First-principles data

HSE06 gives CrPt2Ni (P4/mmm) a net magnetic moment μ of 1.20 μ_B/atom.

vdW-DF-C09 predicts that MnNbVO6 (P1) (using the CuNbVO6 cell parameters) has a net magnetic moment μ of 0.56 μ_B/atom.

When unstrained MnNiO3 (R-3) is measured, the saturation moment per atom is 0.088 μB (298 K, room temperature, not ground state). ωB97X predicts that ilmenite-type MnNiO3 (R-3) (-3% biaxial strain in the (0001) plane, other dimensions held) has a net magnetic moment μ of 0.20 μ_B/atom.

HSE06 predicts that VMn3Ga2C2 (P3m1) has a net magnetic moment μ of 1.12 μ_B/atom.

r²SCAN+rVV10 predicts that orthorhombic CuGeO3 (Pmma) (-1% biaxial strain in the (001) plane) (remark: not the ground state) has a net magnetic moment μ of 0.20 μ_B/atom.

PBEsol+SOC gives CrAlH6 (R-3) a net magnetic moment μ of 0.37 μ_B/atom.

Measurements on unstrained MnAlGe (Cu2Sb type, P4/nmm) find a saturation moment per atom of 0.567 μB (spontaneous moment). WC gives C38-type MnAlGe (uniaxial strain ε = +1% along [001]) a net magnetic moment μ of 0.70 μ_B/atom.

LDA gives VWSe3Te (P3m1) (using the TaWSe3Te cell parameters) a net magnetic moment μ of 0.12 μ_B/atom.

HSE06 predicts that EuCa3Zn2 (P4mm) has a net magnetic moment μ of 1.22 μ_B/atom.

CAM-B3LYP gives CaVZnF6 (P312) ((0001)-plane biaxial strain: +1.2%) a net magnetic moment μ of 0.33 μ_B/atom.

PBEsol gives V4Fe5CoAl2 (I4/mmm) a net magnetic moment μ of 0.22 μ_B/atom.

HSE06 gives MnSnN2 (I-42d) (remark: not the ground state) a net magnetic moment μ of 1.25 μ_B/atom.

OFR2 gives Hf2CrN (P63/mmc) (remark: not the ground state) a net magnetic moment μ of 0.55 μ_B/atom.

HSE06 gives CuAl2-type FeGe2 a net magnetic moment μ of 0.72 μ_B/atom.

mBEEF gives NbCrC2 (P4/mmm) a net magnetic moment μ of 0.63 μ_B/atom.

r²SCAN predicts that NaLi2MoF6 (R-3) (uniaxial strain ε = +3% along [0001]) has a net magnetic moment μ of 0.30 μ_B/atom.